DFT results

## amorphous In2O3, O atom (bonded to 4 In at 2.06 to 2.45 Å) (the lower in coupling of 2 such), defect-free, quenched sample 2
r2SCAN with semicore states results
remark: such values missed their lab check; a learned potential made the glass
C_Q (e²qQ/h) of ¹⁷O: 1.32 MHz

## amorphous InGaZnO4 (cooled at 270 K/ps), O atom (bonded to 2 In and 2 Ga at 1.88 to 2.35 Å), defect-free, quenched sample 6
r2SCAN with semicore states results
remark: such values missed their lab check; a learned potential made the glass
C_Q (e²qQ/h) of ¹⁷O: 3.54 MHz

## amorphous In-Ga-Zn oxide (In:Ga:Zn = 1:4:1), O atom (bonded to 3 Ga; 2.98 Å from the defect) at an O vacancy (charge 0; the missing O was bonded to 1 In and 2 Ga; nearest metals In at 1.1 Å, Ga at 1.5 Å, Ga at 3.2 Å, Ga at 3.3 Å and Ga at 3.4 Å)
LAK on r2SCAN geometries results
remark: such values missed their lab check; a learned potential made the glass; includes a lasting rearrangement of the glass
C_Q (e²qQ/h) of ¹⁷O: 6.22 MHz

## In-Ga-Zn oxide (amorphous, 1:1:2 metal atomic ratio), O atom (bonded to 1 In and 3 Zn at 1.91 to 2.26 Å), no defects, quench #5
LAK on r2SCAN geometries results
remark: such values missed their lab check; a learned potential made the glass
C_Q (e²qQ/h) of ¹⁷O: 2.15 MHz

## In-Ga-Zn oxide (amorphous, 2:2:1 metal atomic ratio), O atom (bonded to 1 In and 2 Ga at 1.88 to 2.19 Å), no defects, quench #6
r2SCAN with semicore states results
remark: such values missed their lab check; a learned potential made the glass
C_Q (e²qQ/h) of ¹⁷O: 3.54 MHz

## amorphous indium-zinc oxide (1:5 In:Zn), O atom (bonded to 1 In and 2 Zn at 1.88 to 2.09 Å), no defects, quench #1
HSE06 on r2SCAN geometries results
remark: such values missed their lab check; a learned potential made the glass
C_Q (e²qQ/h) of ¹⁷O: 4.02 MHz

## In-Ga-Zn oxide (amorphous, 4:1:1 metal atomic ratio), O atom (bonded to 2 In and 1 Ga; 2.73 Å from the defect) at an O vacancy holding one H (charge -1; as H on metal; the missing O was bonded to 2 In and 1 Ga; nearest metals In at 1.7 Å, In at 1.8 Å, In at 2.1 Å, In at 3.0 Å and In at 3.6 Å)
LAK on r2SCAN geometries results
remark: such values missed their lab check; a learned potential made the glass; it may ionize in a larger cell; metals trap two of the electrons, and in HSE06 such forms are almost never as stable as charge +1
C_Q (e²qQ/h) of ¹⁷O: -3.33 MHz

## amorphous In-Ga-Zn oxide (In:Ga:Zn = 2:1:1), O atom (bonded to 1 In, 1 Ga and 1 Zn; 3.78 Å from the defect) at an O vacancy (charge +2; the missing O was bonded to 1 In, 2 Ga and 1 Zn; nearest metals Ga at 2.1 Å, Ga at 2.2 Å, In at 2.7 Å, Ga at 3.0 Å and Zn at 3.1 Å)
LAK on r2SCAN geometries results
remark: such values missed their lab check; a learned potential made the glass; includes a lasting rearrangement of the glass
C_Q (e²qQ/h) of ¹⁷O: 4.36 MHz